SiO2(101) surface (α-cristobalite) bearing 4.9 OH/nm² as single silanols, reaction O-AlMe(OiPr)* + O3 → O-Al(OiPr)(CH2-OOOH)* (oxidant's insertion; following O-H* + AlMe2(OiPr) → O-AlMe(OiPr)* + CH4; the grafted Al is bonded to one O and one OH of the surface), 1.63 nm² surface cell | RPBE//r2SCAN+rVV10 (remark: not checked against measurements) | adsorption energy of the reactant before it reacts (negative values mean binding) 0.08 eV | E(product) − E(separated reactants) -1.02 eV | reaction energy at the most stable site found, from separated reactants to product -1.37 eV
a-In–Ga–Zn–O with cation ratio In:Ga:Zn = 5:1:3, Zn atom (bonded to 4 O; 3.74 Å from the defect) at an O vacancy (charge +2; the missing O was bonded to 2 In and 1 Zn; nearest metals Zn at 2.0 Å, In at 2.4 Å, In at 2.5 Å, In at 3.4 Å and In at 3.5 Å) | HSE06 on r2SCAN geometries (remark: such values missed their lab check; a learned potential made the glass; the sign means little, as η is near 1) | ⁶⁷Zn NQCC (C_Q) 20.8 MHz
isolated neutral V–Tl atom pair, for the lowest-energy unrestricted determinant found | scalar-relativistic r2SCAN | expectation value of the S² operator with the atoms 2.2 Å apart 12.01 | expectation value of the S² operator with the atoms 2.4 Å apart 12.01
F atom transfer from adsorbed SiF2CH3 to the Si-terminated Mo3Si(110) surface, leaving SiFCH3* | r2SCAN+rVV10//rev-vdW-DF2 (remark: the same calculation in rev-vdW-DF2 missed its lab check) | barrier height from the adsorbed reactant to the transition state 0.39 eV
Ru (0001), bare, reaction Hf(NEtMe)4 → C12H31HfN4* + H* (by C-H scission; Hf(NEtMe)4 = tetrakis(ethylmethylamido)hafnium) at a full inhibitor layer of bis(dimethylamino)dimethylsilane (bound by SiMe2(NMe2)2 → SiC6H17N2* + ½ H2; 1.9 per nm²), 1.57 nm² supercell | rev-vdW-DF2//r2SCAN+rVV10 (remark: not checked against measurements; the inhibitors move aside, over an unknown barrier) | apparent barrier (transition state vs. separated reactants) 0.69 eV | barrier height measured from the adsorbed state 1.37 eV | transition-state destabilization by the inhibitor (positive if raised), inhibited minus uninhibited surface at their respective best sites 3.39 eV | energy change of reaction from isolated reactants to adsorbed products -0.04 eV
P in place of N at the 180° domain wall on (11-20) in wurtzite AlN, the armchair inversion boundary, charge 0, one defect per 107 Å² of wall, wall moving held flat | PBEsol on r2SCAN+rVV10 geometries (remark: not checked against measurements) | E_b (wall step through the defect, easier direction) 1.662 eV | barrier to the wall stepping through the defect in the less favorable direction 1.662 eV | overall activation energy for the domain wall to cross the defect, easier direction 2.042 eV | overall energy barrier for the domain wall to pass the defect, harder direction 2.042 eV | total barrier to moving the same area of domain wall with no defect present 1.873 eV
hydrogen-passivated silicon (110) surface, reaction AsH3(g) + H* → AsH2* + H2(g) (exchange with a surface group; the two bonds swap partners) at a surface Si atom, 1.25 nm² surface cell | rev-vdW-DF2//r2SCAN+rVV10 (remark: not checked against measurements) | ΔE‡ (from the adsorbed state) 1.92 eV | apparent activation energy (TS relative to the separated reactants) 1.77 eV | E_b,rev referenced to the adsorbed products 2.20 eV | energetic span δE, max(E_j − E_i) with state j after state i, desorption included 1.92 eV
I-covered Al(111) at a coverage of 4.8 I atoms/nm², starting from the clean surface, 0.83 nm² surface cell | r2SCAN+rVV10 (remark: from a provisional projection) | mean I-Al ICOHP for added I bonded to 1 Al -4.62 eV | ICOBI_avg (I–Al) for added I with 1 I–Al bonds 0.74
reaction MoO2(acac)2* + H* → MoO2(acac)* + Hacac* on Mo(110), Hacac: acetylacetone (enol), acac: acetylacetonate | rev-vdW-DF2 (remark: this method missed its lab check; the saddle is only one stage's, and another may be higher; DFT didn't follow the whole path) | transition-state energy relative to the separately adsorbed reactants 1.73 eV
interstitial F at the coincidence interface of RuAl(110) with Ta-terminated WC-type TaN(0001), one solute atom per 1.51 nm², matched at 6:10 surface cells, rotated by 24.7°, TaN strained by 1.6% and -0.5% | r2SCAN (remark: not checked against measurements; an idealized interface, with no sites tried inside the TaN) | segregation energy at the most stable site, relative to an interstitial site in bulk RuAl (negative = favourable) -2.09 eV
amorphous In-Ga-Zn oxide (In:Ga:Zn = 2:1:1), In atom (bonded to 5 O at 2.08 to 2.19 Å) (the lower in coupling of 2 such), defect-free, quenched sample 1 | r2SCAN with semicore states (remark: such values missed their lab check, which had only other elements; a learned potential made the glass) | indium-115 quadrupolar coupling C_Q -232 MHz
gaseous Ta(NH2)4⁺, singlet, cation of: tetraamidotantalum | ωB97X-D3(BJ) | energy of zero-point vibrations 2.743 eV
isolated neutral Sn–Te atom pair, for the lowest-energy unrestricted determinant found | scalar-relativistic r2SCAN | twice the total spin projection (2S_z) at 0.35 Å 0.00 | twice the total spin projection (2S_z) at 0.4 Å 0.00 | twice the total spin projection (2S_z) at 0.45 Å 0.00 | twice the total spin projection (2S_z) at 0.5 Å 0.00 | twice the total spin projection (2S_z) at 0.7 Å 4 | twice the total spin projection (2S_z) at 0.8 Å 2
baddeleyite (zirconium dioxide), Zr-site In (In_Zr), defects of charge -1 at 1×10²⁰ cm⁻³, no scattering by free electrons or holes, mean over crystal directions | HSE06 (partly with r2SCAN force constants) + T-matrix and Boltzmann transport (remark: the same calculation in r2SCAN missed its lab check on dopants that give free carriers; the host's anharmonic force constants fit less well than usual) | κ_L (300 K, defect mass perturbation only) 11.0 W/m-K
low-density non-crystalline InGaZnO4 (mass density 5.24 g/cm³), O atom (bonded to 2 In and 1 Zn; 3.12 Å from the defect) at interstitial H (charge -1; as a hydroxyl; nearest metals Zn at 2.4 Å, In at 2.6 Å, In at 3.0 Å, Ga at 3.2 Å and Ga at 3.2 Å) | HSE06 on r2SCAN geometries (remark: such values missed their lab check; a learned potential made the glass; metals trap two of the electrons, and in HSE06 such forms are almost never as stable as charge +1; includes a lasting rearrangement of the glass) | electric quadrupole coupling constant C_Q of the O-17 nucleus 4.60 MHz
Ga-Zn-O in the amorphous phase (Ga:Zn at. ratio 5:1), O atom (bonded to 3 Ga; 3.94 Å from the defect) at interstitial H (charge +1; as a hydroxyl; nearest metals Ga at 2.5 Å, Ga at 2.5 Å, Zn at 2.6 Å, Zn at 2.9 Å and Ga at 3.1 Å) | r2SCAN (remark: not checked against measurements; a learned potential made the glass; without the cell's charged background, about 0.2 eV higher per unit of positive charge; with the core hole its sign may differ) | initial-state O 1s core-level shift (CLS) from the mean O binding energy in the defect-free film -0.11 eV | initial-state contribution to the O 1s binding energy shift, referenced to the same atom with no defect present 0.16 eV